Calculated properties

r²SCAN predicts that a (100) film of HfGe2BiO8 (about 10 Å thick) has an average DOS within approximately ±0.2 eV of the Fermi level of 0.201 states/eV per atom.
r²SCAN predicts that the (010) surface of Sr2Au2Sb (#71) (9.9 Å film) (remark: doubtful) has an average DOS within approximately ±0.2 eV of the Fermi level of 0.357 states/eV per atom.